First-principles data

We ran PET-OMat-S+D3(BJ) (machine-learned potential) on NbCl2I2 (Immm) and found that its formation energy is -1.2 eV atom⁻¹. We ran rev-vdW-DF2 on Ge2As2Te5 (No. 156) (P3m1 order with 14% unlike pairs) and found that its formation energy is 0.0 eV atom⁻¹.